Simulation summary

When YCuTe2 (space group P2/m) is calculated with r2SCAN + spin-orbit coupling, the valence split off energy is 0.69 eV, the valence spin splitting is 0.00 meV, the valence spin splitting coefficient α is 0.00 eV Å, the conduction spin splitting is 0.00 meV and the conduction spin splitting coefficient α is 0.00 eV Å. We ran DFT-r2SCAN on Al23Ni6Y4 (space group C2/m) and found that its mean Bader charge (Y) is 1.48 e, its mean Bader charge (Ni) is -3.84 e and its mean Bader charge (Al) is 0.75 e. When RbPaF6 (space group Cmme) is calculated with r2SCAN+rVV10, the nearest neighbours (Pa–F) is 2.11 Å and the nearest neighbours (Rb–F) is 2.87 Å. We ran DFT-r2SCAN on Ni2BaGe2 (space group Pnma) and found that its resistivity times mean free path along worst axis is 46.0 ×10⁻¹⁶ Ω m². We ran DFT-r2SCAN on Al2Pd5Sc (space group I4/mmm) and found that its quadrupole coupling size (Al) is 2.70 MHz and its highest NQR line (Al) is 0.810 MHz. We ran DFT-r2SCAN on GaTaZrC (space group P-6m2) and found that its electrons per atom (filled shells, Zr 4d) is 2.9, its band centre from the Fermi level (filled shells, Zr 4d) is -2.91 eV, its electrons per atom (filled shells, Ta 5d) is 3.8, its band centre from the Fermi level (filled shells, Ta 5d) is -3.40 eV, its electrons per atom (filled shells, Ga 4s) is 1.2 and its band centre from the Fermi level (filled shells, Ga 4s) is -6.33 eV. When Ru3VTa4 (space group Pmmm) is calculated with DFT-r2SCAN, the interband ε2 (0.5 eV) is 60, the interband ε2 (0.75 eV) is 47, the interband ε2 (1 eV) is 41, the interband ε2 (1.25 eV) is 40, the interband ε2 (1.5 eV) is 36 and the interband ε2 (2 eV) is 31. We ran DFT-r2SCAN on Ga2CuPt4Fe (space group P4/mmm) and found that its states at Fermi level with spin-orbit coupling is 0.37 per eV per atom. When NdCu2In (space group Fm-3m) is calculated with DFT-r2SCAN, the electrons per atom (filled shells, Nd 5d) is 2.7, the band centre from the Fermi level (filled shells, Nd 5d) is -2.17 eV, the electrons per atom (filled shells, Cu 3d) is 9.7, the band centre from the Fermi level (filled shells, Cu 3d) is -2.80 eV, the electrons per atom (filled shells, In 5s) is 1.2 and the band centre from the Fermi level (filled shells, In 5s) is -5.79 eV. We ran DFT-r2SCAN on recoil-free γ-ray resonance absorption by iridium-193 in Ir2SrBa3O9 (space group P-3m1) and found that its isomer shift against Ir metal (Ir) is -0.11 mm/s. We ran DFT-r2SCAN on Th3As2N2 (space group C2/m) and found that its electron effective mass is 0.36 m_e. When Al2AuCuTe4 (space group Pmn2_1) is calculated with r2SCAN+rVV10, the volume is 28 Å³/atom. When C10H14INO3 (space group P-1) is calculated with r2SCAN+rVV10, the energy above hull is 190 meV/atom, the cohesive energy is 4.59 eV/atom, the density is 1.94 g/cm³ and the formation energy with spin-orbit coupling is -0.289 eV/atom. We ran DFT-r2SCAN on Hf3MnCo2 (space group P4/mmm) and found that its reflectance (450 nm) is 51 %, its reflectance (550 nm) is 48 %, its reflectance (633 nm) is 46 % and its reflectance (650 nm) is 46 %. We ran r2SCAN shifted to the HSE06 gap on Rb2HgHF6 (space group C2/m) and found that its refractive index at 589 nm (along a) is 1.48, its refractive index at 589 nm (at 20° from b) is 1.73 and its refractive index at 589 nm (at 39° from c) is 1.75. We ran DFT-r2SCAN on Cu2US4 (space group Imma) and found that its formation energy is -0.9 eV/atom. We ran DFT-r2SCAN on Ba6Ir5O16 (space group Cmce) and found that its nearest neighbours (Ir–O) is 1.96 Å and its nearest neighbours (Ba–O) is 2.59 Å. We ran DFT-r2SCAN on Ta4C2SbP (space group P-6m2) and found that its states at the Fermi level per eV per atom of its element (Ta 5d) is 0.65, its states at the Fermi level per eV per atom of its element (C 2p) is 0.084, its states at the Fermi level per eV per atom of its element (Sb 5s) is 0.021, its states at the Fermi level per eV per atom of its element (Sb 5p) is 0.25 and its states at the Fermi level per eV per atom of its element (P 3p) is 0.093. We ran r2SCAN+rVV10 on La4ZrP5 (space group I4) and found that its field gradient Vzz (La) is 4.38 ×10²¹ V/m², its field gradient's asymmetry (La) is 0.23, its quadrupole coupling size (La) is 21.8 MHz, its highest NQR line (La) is 4.65 MHz, its field gradient Vzz (Zr) is 8.26 ×10²¹ V/m² and its field gradient's asymmetry (Zr) is 0.00. We ran DFT-r2SCAN on LiSrSbS3 (space group P21/c) and found that its shear modulus is 16.6 GPa, its Young's modulus is 42.2 GPa, its Poisson ratio is 0.27, its density is 3.50 g/cm³, its hydrostatic bulk modulus is 30.4 GPa and its universal anisotropy index is 0.53. When BaPtGaAl2 (space group I4mm) is calculated with DFT-r2SCAN, the mean Bader basin volume (Ba) is 24.8 Å³, the mean Bader basin volume (Pt) is 34.7 Å³, the mean Bader basin volume (Ga) is 26.1 Å³ and the mean Bader basin volume (Al) is 11.6 Å³. When C11H10O5 (space group P2_1) is calculated with r2SCAN+rVV10 shifted to the HSE06 gap, the onset of direct absorption at 1 per μm is 4.27 eV, the calculated onset above band gap is 0.03 eV, the onset of direct absorption at 10 per μm is 4.28 eV, the direct absorption at 589 nm is 0.00 per μm and the efficiency of an ideal solar cell 0.5 μm thick by direct absorption is 0.0 %. When Ti2Mn3Ga (space group P63/mmc) is calculated with DFT-r2SCAN, the electrons per atom (filled shells, Ga 4p) is 2.9 and the band centre from the Fermi level (filled shells, Ga 4p) is -3.08 eV. We ran DFT-r2SCAN on Rh2TiSc (space group P4/mmm) and found that its quadrupole coupling size (Ti) is 1.29 MHz, its highest NQR line (Ti) is 0.276 MHz, its field gradient Vzz (Rh) is 1.02 ×10²¹ V/m² and its field gradient's asymmetry (Rh) is 0.00. When Sc2O2IBr (space group C2/m) is calculated with r2SCAN+rVV10, the volume is 21 Å³/atom. We ran DFT-r2SCAN on Cu7RhNi4 (space group P-1) and found that its states at the Fermi level per eV per atom of its element (Ni 3d) is 1.25, its states at the Fermi level per eV per atom of its element (Rh 4d) is 1.03 and its states at the Fermi level per eV per atom of its element (Cu 3d) is 0.17. We ran DFT-r2SCAN on Sc2AuN (space group Cmcm) and found that its resistivity times mean free path along worst axis is 37.0 ×10⁻¹⁶ Ω m² and its spin polarisation of current is -18 %. We ran DFT-r2SCAN on V2Mo8Al (space group C2/m) and found that its plasma frequency is 3.24 eV, its rms Fermi velocity is 2.96 ×10⁵ m/s, its resistivity times mean free path is 15.3 ×10⁻¹⁶ Ω m², its lowest plasma frequency is 3.04 eV, its highest plasma frequency is 3.48 eV and its resistivity times mean free path along best axis is 13.2 ×10⁻¹⁶ Ω m². When Ga4Ir5Ni (space group P4/mmm) is calculated with DFT-r2SCAN, the interband ε2 (0.5 eV) is 35, the interband ε2 (0.75 eV) is 26, the interband ε2 (1 eV) is 26, the interband ε2 (1.25 eV) is 32, the interband ε2 (1.5 eV) is 26 and the interband ε2 (2 eV) is 21. We ran DFT-r2SCAN on GdYScSbO7 (space group Imma) and found that its field gradient Vzz (Gd) is -15.1 ×10²¹ V/m², its field gradient's asymmetry (Gd) is 0.99, its quadrupole coupling size (Gd) is 464 MHz, its highest NQR line (Gd) is 268 MHz, its field gradient Vzz (Y) is -14.0 ×10²¹ V/m² and its field gradient's asymmetry (Y) is 0.46. We ran r2SCAN+rVV10 on C13H13NOSe (space group P-1) and found that its electrons per atom (filled shells, N 2p) is 3.1, its band centre from the valence band top (filled shells, N 2p) is -7.03 eV, its electrons per atom (filled shells, Se 4p) is 4.4 and its band centre from the valence band top (filled shells, Se 4p) is -1.09 eV. We ran r2SCAN+rVV10 shifted to the HSE06 gap on ordered Ba0.5Sr0.5S (space group P6_3/mmc) and found that its refractive index at long wavelengths is 2.11, its electronic permittivity is 4.44, its refractive index at 589 nm is 2.20, its birefringence at long wavelengths is 0.038, its birefringence at 589 nm is 0.055 and its Abbe number is 17.